Computed values

We ran the RPA on formation and cohesion (on PBE's orbitals) on PbLi₂F₆ (space group P-31m, No. 162) and found that its RPA formation energy is -2.49 eV atom⁻¹ and its RPA atomization energy per atom is 3.56 eV atom⁻¹.
We ran the RPA on formation and cohesion (on PBEsol's orbitals) on In₂NiLi (space group Fm-3m, No. 225) (remark: from fcc In) and found that its RPA formation energy is -0.28 eV atom⁻¹.
We ran the RPA on formation and cohesion (on PBEsol's orbitals) on VBeCaN₃ (space group Cc, No. 9) and found that its RPA formation energy is -1.02 eV atom⁻¹ and its RPA atomization energy per atom is 5.05 eV atom⁻¹.
When SrNaSb (space group P-62m, No. 189) is calculated with the RPA on formation and cohesion (on PBEsol's orbitals), the RPA formation energy is -0.97 eV atom⁻¹ and the RPA atomization energy per atom is 2.71 eV atom⁻¹.
We ran the RPA on formation and cohesion (on PBEsol's orbitals) on Li₉BN₄ (space group C2/m, No. 12) and found that its RPA formation energy is -0.60 eV atom⁻¹ and its RPA atomization energy per atom is 3.31 eV atom⁻¹.
When rock-salt YSb (space group Fm-3m) is calculated with the RPA on formation and cohesion (on PBEsol's orbitals), the RPA formation energy is -1.33 eV atom⁻¹ and the RPA atomization energy per atom is 4.70 eV atom⁻¹. When it is measured, the formation enthalpy is -53 kcal/mol (NaCl type) and the cohesive energy is 911 kJ/mol (heats of formation).
We ran the RPA on formation and cohesion (on PBEsol's orbitals) on cubic K2LiAlF6 (space group Fm-3m) and found that its RPA formation energy is -3.42 eV atom⁻¹ and its RPA atomization energy per atom is 4.41 eV atom⁻¹.
When CaCdF4 (space group P4/mmm) is calculated with the RPA on formation and cohesion (on PBEsol's orbitals), the RPA formation energy is -3.21 eV atom⁻¹ and the RPA atomization energy per atom is 4.02 eV atom⁻¹.
When SnAgLi₂ (space group Fm-3m, No. 225) is calculated with the RPA on formation and cohesion (on r2SCAN's orbitals) (remark: from white Sn), the RPA formation energy is -0.29 eV atom⁻¹.
We ran the RPA on formation and cohesion (on PBE's orbitals) on CuCaH₃ (space group Pm-3m, No. 221) and found that its RPA formation energy is -0.26 eV atom⁻¹ and its RPA atomization energy per atom is 2.61 eV atom⁻¹.
When GaZr (space group I4₁/amd, No. 141) is calculated with the RPA on formation and cohesion (on PBEsol's orbitals) (remark: from hcp Zr), the RPA formation energy is -0.71 eV atom⁻¹.
We ran the RPA on formation and cohesion (on PBEsol's orbitals) on Al₃Pd₂Ti (space group P4/mmm, No. 123) (remark: from hcp Ti) and found that its RPA formation energy is -0.74 eV atom⁻¹.